Calculated properties

r²SCAN+rVV10 run on clean Rh(111), band of the twist of NH2 bonded to N and Rh (mixed with the rock of NH2 bonded to N and Rh; one mode per cell) at the reacting site after the step N2H4 → NHNH2* + H* (N2H4 dissociates at a bond to H), cell covering 1.0 square nanometres (remark: not checked against measurements; the product may have lower forms) finished: infrared intensity (per cell, field normal to the surface) = 0.0 km/mol
DD-PBE0 on HSE06 geometries run on hafnium zirconate (Pc, No. 7), pair made of Si substituting for Hf and W substituting for Hf, polar orthorhombic phase, Hf and Zr in alternate (001) planes, charge -1, spin 3/2, about C1 symmetry, nucleus: O with 2 Zr at 2.00 to 2.14 Å and 1 W at 2.06 Å, 2.06 Å from the atom with the most spin (remark: the sign means little, as η is near 1) finished: quadrupole coupling eQVzz/h of ¹⁷O = 2.27 MHz
transition-state theory with Eckart tunneling on ωB97M-V//ωB97X-D3(BJ) run on the gas-phase addition RuOF4 + N2H4 → Ru(NH2NH)(OH)F4 (remark: not checked against measurements; needs a change of spin, so may be far slower; another path, which needs no crossing of spins, may set the rate; overstated, as the saddle lies below the reactants; may be far slower at low pressure) finished: log10 of the reaction probability per collision (100 °C, triplet path, high-pressure limit) = -2.8, log10 of the reaction probability per collision (200 °C, triplet path, high-pressure limit) = -2.9, log10 of the reaction probability per collision (300 °C, triplet path, high-pressure limit) = -2.9, log10 of the reaction probability per collision (400 °C, triplet path, high-pressure limit) = -2.9
r2SCAN meta-GGA run on hexagonal lanthanum sesquioxide (P-3m1, No. 164), C substituting for La, total spin moment of 1 μB in the -2 charge state and 2 μB in the -3 charge state, with a metastable structure in the -2 charge state (remark: one charge is never the lowest (negative U); the same atoms are lower as another defect) finished: mass-weighted displacement ΔQ between the charge states (-2/-3) = 4.66 amu^½ Å, largest displacement of an atom between the charge states (-2/-3) = 0.57 Å
r²SCAN on HSE06 geometries run on zinc blende indium monophosphide, In antisite on the P site, charge -1, spin 1/2, about Cs symmetry, nucleus: In with 4 In at 2.63 to 2.79 Å, part of the defect and with the most spin finished: net spin on the atom (in its Voronoi cell) = 0.266 electrons
r2SCAN meta-GGA run on F interstitial in amorphous Ga-Zn-O (Ga:Zn = 1:2), charge -1, as a fluoride ion, with F bonded to Zn at 2.05 Å, Zn at 2.05 Å, Zn at 2.09 Å, Zn at 2.44 Å (remark: a learned potential made the glass) finished: highest harmonic wavenumber of the defect's atoms, with the host held = 345 cm-1, Bader charge of that F = -0.80 e
HSE06 hybrid DFT run on hexagonal gallium mononitride, Ta substituting for Ga, charge +1, spin 1/2, about Cs symmetry, nucleus: Ga with 4 N at 1.94 to 1.98 Å, 3.28 Å from the atom with the most spin, mean of 2 alike (remark: rough, as it's sensitive to the k-mesh; the isotropic part lacks core polarization) finished: principal ⁶⁹Ga hyperfine value (smallest in size) = 30.3 MHz, principal ⁶⁹Ga hyperfine value (middle in size) = 31.2 MHz, principal ⁶⁹Ga hyperfine value (largest in size) = 37.3 MHz
r²SCAN with semicore states run on In-Ga-Zn oxide (amorphous, 1:3:6 metal atomic ratio), Zn atom (bonded to 4 O at 1.88 to 2.13 Å), pristine structure from quench run 6 (remark: such values missed their lab check; a learned potential made the glass) finished: quadrupole coupling C_Q of ⁶⁷Zn = 31.8 MHz
ωB97M-V//r²SCAN+rVV10 run on LiF(100), ligand transfer F* + SnCl4 → Cl* + SnFCl3, which hands Cl to a top Li atom (originally bonded to 5 F), 1.18 nm² cell (remark: not checked against measurements) finished: adsorption energy before reaction (negative if bound) = -0.49 eV, reaction energy (from the separated reactants to the separated products) = 0.61 eV
HSE06 hybrid DFT run on alpha-quartz silicon(IV) oxide (P3221, No. 154), pair made of S substituting for O and Sn substituting for Si, charge -1, spin 1/2, about C1 symmetry, nucleus: O with 1 Si at 1.59 Å and 1 Sn at 2.01 Å, 2.01 Å from the atom with the most spin finished: net p spin on the atom (in its PAW sphere) = 0.120 electrons
LAK on r²SCAN geometries run on amorphous InGaZnO4 (cooled at 3 K/ps), O atom (bonded to 2 Ga and 1 Zn; 3.83 Å from the defect) at an O vacancy holding two H (charge 0; as two H on metals; the missing O was bonded to 2 In and 2 Zn; nearest metals In at 2.0 Å, Zn at 2.0 Å, Zn at 2.2 Å, In at 2.7 Å and Ga at 3.3 Å) (remark: such values missed their lab check; a learned potential made the glass) finished: quadrupole coupling C_Q of ¹⁷O = 4.26 MHz
HSE06 on r²SCAN+rVV10 geometries run on monoclinic (P21/c) HfO2 with Eu on 18.8% of the cation sites and compensating vacancies on 4.69% of the O sites, stress-free, one quasi-random Hf26Eu6O61 cell (remark: not checked against measurements; the polar phase is strongly distorted; a more distorted form of the stress-free polar phase is lower) finished: energy relative to the polar Pca21 phase = -51.1 meV per formula unit
rev-vdW-DF2 run on interstitial N inside the layer in free-standing monolayer InSe (remark: such values missed their lab check) finished: transition level above valence band (+1/0) = 0.29 eV, transition level below conduction band (+1/0) = 1.17 eV, transition level relative to the vacuum level (+1/0) = -5.86 eV, transition level above valence band (0/-1) = 0.73 eV, transition level below conduction band (0/-1) = 0.73 eV, transition level relative to the vacuum level (0/-1) = -5.43 eV
r²SCAN+rVV10 run on SiMe4 adsorbed on hydroxylated bixbyite In2O3(111), with 3.4 bridging OH per nm², coverage 0.56 per nm², intact finished: net Bader charge on the adsorbate = 0.00 e, vacuum level shift on adsorption = -0.02 eV
DFT (PBEsol) run on Mg diffusion in bulk Al (remark: the same calculation in r2SCAN missed its lab check) finished: energy of the substitutional Mg above the most stable state of Mg there = 0.00 eV, energy of the pair of substitutional Mg and a vacancy on Al sites above the most stable state of Mg there = 0.75 eV
DFT (PBEsol) run on perovskite SrTiO3 with 1 Ba for Sr and 1 Hf for Ti in 8 formula units, one quasi-random cell, stress-free, space group R3, pseudocubic axes a ≤ b ≤ c, single domain at 0 K and fixed strain (remark: the same calculation in r2SCAN+rVV10 missed its lab check; the cell is polar, so this may be a frozen ferroelectric's response; omits the quantum motion that keeps real SrTiO3 non-polar) finished: mean static permittivity = 88.3, static permittivity along a = 88.3, static permittivity along b = 88.3, static permittivity along c = 88.3
r2SCAN meta-GGA run on zinc blende ZnSe, K substituting for Zn finished: unpaired electrons (charge +1) = 0.0, unpaired electrons (charge 0) = 1, unpaired electrons (charge -1) = 0.0
LAK on r²SCAN geometries run on GaP (F-43m) with Ge on 6.25% of the Ga sites (1.5×10²¹ cm⁻³), periodic array of neutral dopants, at the undoped r2SCAN lattice, no spin-orbit coupling (remark: not checked against measurements; its carriers are neither clearly free nor bound) finished: shift of the valence band edge on doping (aligned at the host's cores) = -0.064 eV, spectral weight kept by the valence band edge = 99 %, share of the valence band edge on Ge = 1.0 %, spin splitting of the valence band edge (minority minus majority) = 0.020 eV
r2SCAN meta-GGA run on non-crystalline Ga-Zn oxide of metal composition Ga:Zn = 1:5, Zn atom (bonded to 4 O; 3.30 Å from the defect) at an O vacancy holding two H (charge 0; as two H on metals; the missing O was bonded to 1 Ga and 3 Zn; nearest metals Ga at 1.6 Å, Zn at 2.1 Å, Zn at 2.2 Å, Zn at 3.0 Å and Zn at 3.5 Å) (remark: such values missed their lab check; a learned potential made the glass; includes a lasting rearrangement of the glass) finished: quadrupole coupling C_Q of ⁶⁷Zn = 28.2 MHz, field-gradient asymmetry η = 0.82
r2SCAN meta-GGA run on non-crystalline Ga-Zn oxide of metal composition Ga:Zn = 5:1, O atom (bonded to 2 Ga and 1 Zn; 2.85 Å from the defect) at an O vacancy holding two H (charge +2; as one H on metal and a hydroxyl; the missing O was bonded to 3 Ga; nearest metals Ga at 1.6 Å, Ga at 2.6 Å, Ga at 3.0 Å, Ga at 3.3 Å and Ga at 3.3 Å) (remark: not checked against measurements; a learned potential made the glass; without the cell's charged background, about 0.2 eV higher per unit of positive charge; with the core hole its sign may differ) finished: initial-state O 1s binding-energy shift (relative to its element's mean in the defect-free film) = -0.05 eV, initial-state O 1s binding-energy shift (relative to the same atom without the defect) = 0.48 eV
PBE0-D3(BJ)//ωB97X-D3(BJ) run on gas-phase Rh(hfac)(CO)2 + H2 oxidative addition yielding RhH2(hfac)(CO)2, hfac: hexafluoroacetylacetonate (remark: the same calculation in ωB97M-V missed its lab check on transition metals' reaction enthalpies) finished: reaction enthalpy at 298 K = 34.8 kJ/mol
LAK ΔSCF on r²SCAN geometries run on non-crystalline Ga-Zn oxide of metal composition Ga:Zn = 2:1, O atom (of a hydroxyl; neighbours Ga at 1.92 Å (which has 4 O), Zn at 2.05 Å (3 O), Zn at 2.28 Å (5 O); H at 1.008 Å; 1.01 Å from the defect) at interstitial H (charge -1; as a hydroxyl; nearest metals Ga at 2.3 Å, Zn at 2.4 Å, Ga at 2.5 Å, Ga at 2.5 Å and Zn at 2.7 Å) (remark: a learned potential made the glass; metals trap two of the electrons; includes a lasting rearrangement of the glass; without the cell's charged background, about 0.2 eV higher per unit of positive charge) finished: core-level O 1s binding-energy shift (relative to its element's mean in the defect-free film) = 0.94 eV
rev-vdW-DF2 run on hydroxyl-terminated monoclinic HfO2(-111) with 2.3 terminal and 2.3 bridged OH per nm², band of the symmetric C-H stretch of CH3 bonded to S (one mode per cell) at the reacting site after the step OH* + MeSO3H → O3SMe* + H2O, cell covering 1.3 square nanometres (remark: such values missed their lab check in r2SCAN+rVV10; the product may have lower forms) finished: harmonic wavenumber = 2970 cm-1
harmonic transition-state theory on optB88-vdW//rev-vdW-DF2 run on surface reaction NH3(ads) + O(ads) → NH2(ads) + OH(ads) on Al/Ru-terminated RuAl(110) (remark: the same calculation in rev-vdW-DF2 missed its lab check on barriers; the barrier may be too low, as DFT didn't follow the whole path) finished: log10 of the forward rate constant in s⁻¹ (200 °C, per site at unit coverages) = 1.0, log10 of the forward rate constant in s⁻¹ (300 °C, per site at unit coverages) = 2.9, log10 of the forward rate constant in s⁻¹ (400 °C, per site at unit coverages) = 4.2, log10 of the backward rate constant in s⁻¹ (300 °C, per site at unit coverages) = 6.8
LAK + Landauer transport run on titanium incorporated on aluminum sites at the Σ9 symmetric tilt GB (plane (221), rotation axis [1-10]) in CsCl-type NiAl, 4.06 solute atoms/nm² (remark: the same calculation in r2SCAN missed its lab check on pure metals' clean boundaries; a lower structure may exist; may not be converged) finished: specific resistance added to the clean boundary's = 0.25 fΩ m², specific resistance = 1.43 fΩ m², mean electron reflection probability = 60.1 %, Landauer conductance per area = 0.4214 ×10¹⁵ S/m²
ωB97M-V/SMD//B3LYP-D4 run on first transition state in the aqueous cleavage of the Si-O bond of SiF3-OGa(OH)2(H2O) (a cluster model of a silicate of Ga) by acid hydrolysis with H3O⁺, 3 further explicit waters, etchant at 1 mol/L, associative path; at this point: Si-O forms finished: Si-O Wiberg bond order (bond to the leaving group) = 0.88, intrinsic atomic orbital charge on the central Si = 2.06 e, intrinsic atomic orbital charge on the leaving O = -1.01 e, Si-O Wiberg bond order (forming bond) = 0.14
r²SCAN+rVV10 on r²SCAN geometries run on Ni_i in amorphous Y2Si2O7, net charge 0, mean of per-cell minimum-energy sites (remark: not checked against measurements; a learned potential made the glass; the glass settled further in some cells) finished: solution energy (against bulk Ni) = 1.90 eV, solution energy (against a free Ni atom) = -2.95 eV
r²SCAN+rVV10//rev-vdW-DF2 run on CC(O)CC(CF3)O* → CCCC(CF3)O* + O* on Al/Cu-terminated θ-CuAl2(101) (remark: the same calculation in rev-vdW-DF2 missed its lab check; the surface itself rearranges) finished: activation barrier from the adsorbed reactant = 1.15 eV
r2SCAN meta-GGA run on In-Ga-Zn oxide (amorphous, 4:1:1 metal atomic ratio), O atom (bonded to 4 In; 2.82 Å from the defect) at an O vacancy holding one H (charge +1; as H on metal; the missing O was bonded to 2 In and 1 Ga; nearest metals Ga at 1.7 Å, In at 2.4 Å, In at 2.6 Å, In at 3.3 Å and In at 3.6 Å) (remark: such values missed their lab check; a learned potential made the glass) finished: quadrupole coupling C_Q of ¹⁷O = -2.28 MHz, field-gradient asymmetry η = 0.72
PBEsol on HSE06 geometries run on monoclinic ZrO2 (P21/c), Si on Zr's site next to Ti on Zr's site, charge -1, spin 1/2, about C1 symmetry, nucleus: Ti with 7 O at 2.01 to 2.37 Å and 1 Si at 2.84 Å, part of the defect and with the most spin (remark: transition-metal guests' couplings missed their lab check; much of the isotropic part may be the PAW potential's error; the orbital term is left out, and may be large) finished: isotropic ⁴⁷Ti hyperfine coupling a = 32.4 MHz
r²SCAN+rVV10 run on Ru(0001), with a quarter layer of O in hcp hollows (2×2), gain peak (mostly the C-H stretch of CH3 bonded to N; the 3rd highest in wavenumber of 3 such) in the infrared difference spectrum (after less before, reacting groups only, field normal to the surface, 20 cm-1 line width) of the step Hf(NMe2)4 → Hf(NMe2)3* + NMe2*, 1.0 nm² cell (remark: such values missed their lab check in r2SCAN+rVV10; the product may have lower forms) finished: harmonic wavenumber = 2715 cm-1
DFT-LDA run on lanthanum-doped ZrO2, antipolar orthorhombic phase (Pbca), 6.25% of cation sites doped, 1.56% of oxygen sites vacant as compensation, epitaxial constraint: polar phase (001), biaxial strain +2%, orientation of lowest energy for this phase, 1 SQS, Zr30La2O63 (remark: not checked against measurements) finished: shortest edge of the pseudocubic cell = 4.936 Å, middle edge of the pseudocubic cell = 5.142 Å, longest edge of the pseudocubic cell = 5.344 Å